First-principles data

compound; case; functional; mean length of the C-Co bonds to the surface [Å]; mean length of the O-Co bonds to the surface [Å]; mean Bader charge of a molecule's largest adsorbed fragment [e]; change in the cell's dipole moment from the uninhibited surface (positive if its positive end points outward) [e Å]
clean (0001) surface of cobalt; inhibitor layer of butanal (bound by butanal → C4H7O* + ½ H2), in-plane cell area 1.47 nm², areal density of 0.7 molecules/nm²; r2SCAN+rVV10; 2.07; 2.07; -0.57; 0.39